Computed values

Sn in place of one Si atom 1.4 Å below the Si-terminated NiSi2(111) surface / rev-vdW-DF2 (remark: metastable, as the impurity lies lower away from the site) / height of Sn relative to the top atomic plane of the clean surface -1.39 Å / Sn off-centering distance 0.05 Å / d_min(Sn–Ni) 2.45 Å / d_min(Sn–Si) 2.77 Å / net Bader charge of Sn 0.46 e / maximum displacement of the host atoms 0.17 Å
amorphous In-Zn oxide (In:Zn = 1:1), O atom (neighbours Zn at 2.03 Å (which has 4 O), In at 2.09 Å (5 O), In at 2.23 Å (6 O); 2.93 Å from the defect) at an O vacancy (charge +1; the missing O was bonded to 3 In; nearest metals In at 1.9 Å, In at 2.1 Å, In at 2.7 Å, Zn at 3.0 Å and Zn at 3.3 Å) / HSE06 on r²SCAN geometries (remark: not checked against measurements; a learned potential made the glass; this form is never the stable one in HSE06) / ¹⁷O Fermi contact term -33.9 MHz / principal ¹⁷O hyperfine coupling constant of smallest magnitude -21.4 MHz / principal ¹⁷O HFCC (middle in magnitude) -21.7 MHz / ¹⁷O hyperfine principal value (largest in magnitude) -58.6 MHz
gaseous HfF4(NH3), name: amminetetrafluorohafnium / ωB97M-V//ωB97X-D3(BJ) / adiabatic minus vertical energy of the cation (relaxed cation is a loose complex of fragments) -2.33 eV
HfZrO4 in Cmmm, Er on Hf's site / HSE (remark: a lower state may be missing; a charge may not be stable; not checked against measurements) / FWHM at 300 K of the luminescence from electron capture by a centre of charge 0 0.73 eV
Ge-site-doped SiGe (F-43m) with 2.2×10²⁰ B atoms per cm³ (0.926% of that sublattice), non-SOC calculation, ordered alloy host at its undoped r2SCAN lattice constants, periodic neutral impurity array / TASK on r²SCAN geometries (remark: not checked against measurements) / EV − EF 0.151 eV / EC − EF 1.246 eV
reaction Ru(acac)2(CO)2(g) + SiCl4(g) + 9 H2(g) → RuSi(s) + 5 C2H4(g) + 2 CO(g) + 4 HCl(g) + 4 H2O(g), acac: acetylacetonate / ωB97M-V with measured sublimation enthalpies and rev-vdW-DF2's formation energy of the solid (remark: this method missed its lab check) / ΔH_298K for the reaction 3.30 eV
gaseous WO2I, name: iododioxotungsten / B2GP-PLYP-D3(BJ)//ωB97X-D3(BJ) (remark: not checked against measurements) / first vertical ionization energy 9.27 eV / adiabatic ionization energy 8.84 eV / EA (adiabatic) 2.40 eV
elemental silicon, Ag–H defect pair (Ag_{Si}–H_{i}), charge -1, Cs symmetry, local vibrational mode: the 2nd highest of 2 / RPBE at r²SCAN's lattice / harmonic wavenumber for a supercell of 64 lattice sites with single-k-point sampling 1185 1/cm
gas-phase dissociative electron attachment e⁻ + α-terpinene → C10H15 (SMILES C[C](C)C1=CC=C(C)CC1) + H⁻, parent molecule: 1-isopropyl-4-methyl-1,3-cyclohexadiene / PBE0-D3(BJ)//ωB97X-D3(BJ) (remark: not checked against measurements) / thermochemical threshold at 0 K 2.45 eV
amorphous-phase InGaZnO4, Ga atom (bonded to 4 O; 2.66 Å from the defect) at interstitial H (charge -1; as a hydroxyl; nearest metals Zn at 2.4 Å, Ga at 2.7 Å, In at 2.8 Å, In at 2.9 Å and Zn at 3.3 Å) / LAK on r²SCAN geometries (remark: such values missed their lab check; a learned potential made the glass; metals trap two of the electrons, and in HSE06 such forms are almost never as stable as charge +1; includes a lasting rearrangement of the glass) / ⁷¹Ga QCC (C_Q) 22.1 MHz
sub-stoichiometric tetragonal HfO2 (P42/nmc) with 1.56% uncompensated vacancies on O sites, in-plane lattice fixed to that of the (111)-oriented polar phase under +2% biaxial strain, own lowest-energy orientation, Hf32O63 supercell / r²SCAN+rVV10 (remark: the tetragonal cell is distorted, and is tetragonal only on average) / effective coordination number of Hf 6.4 / mean bond length at Hf sites 2.127 Å / effective coordination number of O 3.3 / mean bond length at O sites 2.128 Å
hafnium(III) nitride in Fm-3m, No. 225, stretched along [100], otherwise unconstrained / r²SCAN (remark: this method missed its lab check; in r2SCAN an instability sets in before the peak) / ideal strength in tension (first peak of the true stress vs. strain curve) 31.1 GPa / ratio of theoretical strength to Young's modulus (σth/E) 0.051
hydrogen-passivated germanium (110) surface, reaction H* + H* → H2(g) (recombinative desorption) at two bonded surface atoms (Ge-H and Ge-H), 1.36 nm² surface cell / rev-vdW-DF2//r²SCAN+rVV10 (remark: r2SCAN+rVV10 missed its lab check on barriers) / forward activation energy 2.13 eV / activation energy of the reverse reaction starting from the adsorbed products 1.24 eV
gaseous silylene (SiH2), Si atom (bonded to 2 H), single molecule in vacuum / RPBE ΔSCF on r²SCAN+rVV10 geometries / vacuum-referenced Si 2p3/2 core-level binding energy calibrated against one experimental peak 108.30 eV / EB(Si 2p3/2) − EB(Si 2p3/2 of Si bonded to 4 H in gas-phase SiH4) 1.20 eV
bond-breaking step HCOOH* → CHOH* + oxygen adatom on ruthenium (0001) with a preadsorbed CO density of 5.9 nm⁻², surface cell area 1.02 nm² / rev-vdW-DF2 (remark: not checked against measurements; an adsorbed state may be short-lived) / ΔE_rxn (species adsorbed separately) -0.48 eV
amorphous SiO2 with 4.1 Si-CH3 per nm², Mo(CO)6 adsorbed, 1.45 nm² cell / transition-state theory on r²SCAN+rVV10 (remark: not checked against measurements; one patch of a glass that a learned potential made; the slab may have a lower form) / Arrhenius Ea for molecular desorption at 250 °C 0.44 eV / log₁₀ of the Arrhenius prefactor for desorption of the intact molecule, in s⁻¹, at 250 °C 16.7 / base-10 logarithm of the rate constant for desorption of the intact molecule in s⁻¹ at 150 °C 11.5 / base-10 logarithm of the rate constant for desorption of the intact molecule in s⁻¹ at 250 °C 12.5